Calculated properties

compound	space group	case	method	remark	work function [eV]
HfPd3	R-3m, no. 166	(0001) slab, 18.3 Å slab	PBEsol	doubtful	4.93
Hf3TiP4	-	(11-20)-oriented slab, roughly 7 Å in thickness, outermost P sites occupied by As	r²SCAN	-	4.13
Y4InSnC2	P-6m2, no. 187	(11-20) slab, 5.4 Å slab	vdW-DF2	-	2.80
V4InC2As	P-6m2	(11-20) surface, 7.6 Å film	r²SCAN+SOC	-	4.12
Hf2CuGe	P21/m	(010) surface, 3.7 Å film	SCAN+rVV10	-	3.70
Zr2NbAg	P4/mmm	(110) surface, 9.6 Å film	PBEsol	-	4.12
NiIn2	Fddd	(010) surface, 7.0 Å film	r²SCAN+rVV10	-	4.30
VRh3	P63/mmc, no. 194	(0001) slab, 12.8 Å slab	HSE12	-	5.18
Sc2ZrNiAu2Al3	-	(010)-oriented slab, ~12 Å thick ({10-10} of the parent hexagonal lattice), outermost Au replaced by Hg	PBEsol	-	3.84
AuZn5	P-62m, no. 189	(10-10) slab, 8.2 Å slab	HSE06	-	3.90
HfTiMnRh	P4mm, no. 99	(110) slab, 10.9 Å slab	vdW-DF2	-	4.53
BaNi2Si	R-3m, no. 166	(10-10) slab, 11.6 Å slab	r²SCAN	-	3.05